Task: estimate the r2SCAN+U result for Na2MoO3 (P-1).
Answer: largest atomic magnetic moment 1.11 Bohr magnetons, saturation magnetization 0.00 T and energetic preference for ferromagnetism over the lowest-lying alternative ordering -16 meV per magnetic atom

Q: What does r2SCAN give for Si3As2H6 (I213)?
A: The B0 is 5 GPa.

Q: What does r2SCAN+rVV10 give for the (0001) surface plane of Ca2MgCdAs2Te (R3m)?
A: The surface formation energy is 0.8 J/m².

Task: estimate the r2SCAN result for K5Ba3Bi4Hf4O24 (P-43m).
Answer: density ρ 7.30 g/cm^3, energy above the convex hull of competing phases 16 meV/atom, cohesive energy per atom 5.18 eV atom⁻¹ and density of states at the Fermi energy 0.37 per eV per atom

Task: estimate the r2SCAN result for LaTa8C8 (Cmmm) (remark: the magnetic order is undecided).
Answer: magnetization M 0.0 μ_B/atom

Task: estimate the r2SCAN result for MgSiN2 (Pmc21).
Answer: cell volume per atom 11 Å3/atom

Task: estimate the r2SCAN+rVV10 result for LiTl5Ag4S10 (I-4).
Answer: enthalpy of formation -0.3 eV atom⁻¹

Q: What does r2SCAN give for the (10-1) surface plane of Zr5TaN6 (C2/m)?
A: The work function is 2.3 eV.

Q: What does r2SCAN give for BiIn2O3F3 (P21/c)?
A: The magnetization M is 0.0 μ_B/atom.

Task: estimate the HSE06 result for TlTaF6 (Ia-3).
Answer: calculated bandgap 6.2 eV

Task: estimate the r2SCAN result for TaS (P-6m2).
Answer: density ρ 11.53 g/cm^3, energy above the convex hull of competing phases 247 meV/atom, cohesive energy per atom 6.26 eV atom⁻¹ and density of states at the Fermi energy 0.58 per eV per atom
In experiments on TaS (phase not stated), the density is 9.2 g/cm³.

Task: estimate the r2SCAN result for Li2MgHfO4 (P2/c).
Answer: calculated bandgap 5.5 eV

Task: estimate the r2SCAN result for Rb6Al3H4F11 (Pmm2).
Answer: cell volume per atom 19 Å3/atom

Q: What does r2SCAN give for double perovskite Ba2InSbO6?
A: The cell volume per atom is 14 Å3/atom.

Q: What does r2SCAN give for Ba4Sr(O2)5 (I4/m)?
A: The modulus of rigidity is 41 GPa and the Young's modulus (Y) is 104 GPa.

Q: What does HSE06 give for Al4Ge3O12 (I222)?
A: The calculated bandgap is 5.3 eV.

Q: What does r2SCAN give for the (010) surface plane of Ac3SiS2 (Pmma)?
A: The surface formation energy is 0.6 J/m².

Q: What does HSE06 give for Ca26ThC27Se9 (P3m1)?
A: The density ρ is 3.20 g/cm^3 and the energy above the convex hull of competing phases is 114 meV/atom.

Q: What does r2SCAN give for LaSc18Hf5N24 (I4/mmm)?
A: The cell volume per atom is 12 Å3/atom.

Task: estimate the r2SCAN result for the (110) surface plane of B2 TiCo.
Answer: surface formation energy 2.3 J/m²

Q: What does r2SCAN give for B2CS (Pmc21)?
A: The density ρ is 3.08 g/cm^3, the energy above the convex hull of competing phases is 104 meV/atom and the cohesive energy per atom is 5.93 eV atom⁻¹.

Q: What does r2SCAN give for the (211) surface plane of Ti5Os8Ge3 (Pm-3m) (remark: may be polar)?
A: The surface formation energy is 3.0 J/m².

Q: What does r2SCAN+rVV10 give for the (0001) surface plane of LiNdS2 (R-3m) (a different cut) (remark: may be polar)?
A: The surface formation energy is 1.2 J/m².

Task: estimate the an optimally tuned hybrid (PBE-based, with a spin-orbit correction) result for NaLiMgSiTe4 (Pc).
Answer: calculated energy difference ΔEg between the smallest direct and fundamental band gaps using the optimally tuned (OT) hybrid 0.23 eV

Task: estimate the r2SCAN+U result for beta-HgCrO4.
Answer: cell volume per atom 15 Å3/atom

Task: estimate the r2SCAN+rVV10 result for Ca4Sn3Te7 (R-3m).
Answer: density ρ 5.22 g/cm^3, energy above the convex hull of competing phases 18 meV/atom and cohesive energy per atom 3.83 eV atom⁻¹

Q: What does r2SCAN give for Hf2Ni (I4/mcm)?
A: The magnetization M is 0.0 μ_B/atom.

Q: What does r2SCAN give for Ti2WSi6 (C222)?
A: The density ρ is 6.04 g/cm^3, the cohesive energy per atom is 5.50 eV atom⁻¹ and the density of states at the Fermi energy is 0.251 per eV per atom.

Task: estimate the r2SCAN+rVV10 result for gamma-CuI (F-43m).
Answer: calculated bandgap 1.7 eV
Experiment gives CuI (F-43m) a band gap of 3.1 eV (approximate value).

Q: What does a search for surface states (r2SCAN) give for Ag2Al6AsP3S4 (P2/m) (remark: may differ on a face or cut of like energy)?
A: The calculated in-gap extent of unoccupied surface states below the bulk CBM is 0.00 eV, the calculated energy by which filled surface states extend into the bandgap is 0.00 eV and the calculated part of the energy gap Eg taken up by surface states is 0.00 eV.

Task: estimate the r2SCAN result for Ta7AlC8 (Fm-3m).
Answer: area-weighted mean surface energy from the Wulff construction 1.64 J/m², area fraction of the dominant facet family in the Wulff shape 100 %, flatness of the Wulff polyhedron 1, degree of elongation of the equilibrium particle shape 1 and E_form (5 nm NP) -0.406 eV atom⁻¹

Task: estimate the r2SCAN+rVV10 result for Ca3V2O8 (R-3m).
Answer: cell volume per atom 13 Å3/atom